Simulation summary

Within r2SCAN, C at the coincidence boundary between Cu (111) and Mo (110) (substituting for Cu on the interface plane, one solute atom per 1.11 nm², matched at 10:8 surface cells, rotated by 5.3°, Mo strained by 0.3% and -1.7%) (remark: not checked against measurements; an idealized interface, with no sites tried inside the Mo; the solute relaxes over 1 Å off that site) is found to have a segregation energy with respect to the interstitial solute in bulk Cu (negative if bound) of -1.10 eV.